DFT results

F1 O3 Tc1 (P-421m)
functional: r²SCAN+rVV10 with independent particles and HSE06's gap
independent-particle electronic dielectric constant: 5.08
Abbe number: 14.9
variation of the optical absorption onset with polarisation: 0.11 eV
theoretical maximum solar cell efficiency for a film 500 nm thick: 0.1 %
α(589 nm): 0.00 per μm

Bi1 Cl2 I4 Sb1 (C2/m)
functional: r²SCAN+D4
electron effective mass: 0.36 m0

Ca1 Zn1 (Pm-3m)
functional: r2SCAN meta-GGA
resistivity ρ at 300 K: 14.2 μΩ cm

Li1 Rh2 Sb1 (Fm-3m)
functional: r2SCAN meta-GGA
calculated band gap: 0.00 eV